{"compound": "Ho3TaO7", "space_group": "C2221", "method": "HSE06 with spin-orbit coupling where it matters, over all directions", "remark": "without spin-orbit coupling", "electron band mass [m0]": 1.45}
{"compound": "MgTiN2", "space_group": "#166", "method": "r²SCAN+rVV10, without spin-orbit coupling, over all directions", "electron band mass [m0]": 0.48}
{"compound": "AgAuAl2O4", "space_group": "#187", "method": "r²SCAN, without spin-orbit coupling, over all directions", "electron band mass [m0]": 0.58}
{"compound": "La2S3", "space_group": "#62", "method": "r2SCAN", "electron band mass [m0]": 0.51}